Q: What does LDA give for NiIr2CoSi4 in #6 (at a pressure of 4 GPa)?
A: The density of electronic states g(E) within roughly 0.2 eV on either side of the Fermi level is 0.307 states/eV per atom.

Q: What does WC give for Ta2WHfSi4 in #6?
A: The density of electronic states g(E) within roughly 0.2 eV on either side of the Fermi level is 0.485 states/eV per atom.

Q: What does PBE give for Pb3SiGe4 in #156 (uniaxial [1-100] strain of +1.5%)?
A: The calculated bandgap is 0.00 eV.

Q: What does EAM (force field) give for AuPd6Al in #123?
A: The c44 is 59.82 GPa.

Q: What does rev-vdW-DF2 give for GeSiCSn in #156?
A: The volume is 18.0 Å3/atom.

Task: estimate the MS2 result for AlMg in #166 (uniaxial [1-100] strain of +0.5%).
Answer: density of electronic states g(E) within roughly 0.2 eV on either side of the Fermi level 0.417 states/eV per atom and ⟨v_F⟩ 11.51 10⁵ m/s

Q: What does PET-OMat-S (machine-learned potential) give for SbAgSn2Al2 in #187?
A: The formation enthalpy is 0.16 eV/atom.

Task: estimate the PBEsol result for VTiSr2O6 in #123.
Answer: volume 11.5 Å3/atom

Task: estimate the PBEsol+D3 result for AlGa2As3 in #156.
Answer: calculated bandgap 0.87 eV

Task: estimate the HSE06 result for a 2D sheet of MnBr2.
Answer: magnetic moment per atom 1.67 Bohr magnetons per atom

Task: estimate the PBEsol result for Y3Si6N11 in #100.
Answer: calculated bandgap 3.02 eV

Q: What does HSE06@PBE give for InGa3Al2N6 in P3m1 (+1.2% biaxial strain in the (0001) plane)?
A: The calculated bandgap is 2.00 eV.